According to DFT-r2SCAN, tetragonal CaNi2Ge3 (space group I4/mmm, #139) has a shear modulus G of 51 GPa and a modulus of elasticity in tension of 130 GPa. In the lab, Bi2Te3 (R-3m) shows a formation enthalpy of -77.4 kJ/mol (298 K). At the DFT-r2SCAN level, rhombohedral dibismuth tritelluride shows a ΔHf of -0.27 eV per atom. According to r²SCAN+rVV10, orthorhombic Cs2VSe3 (space group Cmcm, #63) has a ρ of 4.56 g cm⁻³, an energy relative to the most stable decomposition products of 23 meV per atom and a cohesive energy per atom of 3.70 eV per atom. According to DFT-r2SCAN, hexagonal La2In(11-20) surface (space group P-6m2, #187) has a surface energy γ of 0.79 J m-2. According to r²SCAN+rVV10, cubic (SF6)7(TeF6) (space group Im-3m, #229) has a net spin moment of 0.00 μ_B/atom. At the DFT-r2SCAN level, tetragonal FeCo2Al2 (space group I4/mmm, #139) shows a calculated band gap Eg of 0.00 eV. According to r²SCAN+D4, rhombohedral Sb4Te3 (space group R-3m, #166) has a net spin moment of 0.00 μ_B/atom. According to DFT-r2SCAN, TbPt7Ge2 (space group I4/mmm) (remark: 4f moments left out) has a net spin moment of 0.00 μ_B/atom.